First-principles data

bixbyite-structure In2O3(111) surface hydroxylated with 3.4 bridge-bonded OH per nm², reaction O-H* + In(NMe2)3 → O-In(NMe2)2* + HNMe2 (first ligand exchange), 1.78 nm² cell | r2SCAN+rVV10 (remark: this method missed its lab check on barriers; no saddle was found; the barrier from the intact adsorbed state is unknown; the path is probably at a poor site) | activation barrier (from the start of the path) 0.00 eV | overall barrier (largest rise from any state to a later one, desorption included) 0.77 eV
bare ruthenium(0001), iodoethane adsorbed, 1.01 nm² cell, gas at 10 Pa | transition-state theory on optB88-vdW//r2SCAN+rVV10 (remark: not checked against measurements) | log10 of the equilibrium fractional coverage by the intact molecule, ignoring reactions (250 °C) -0.1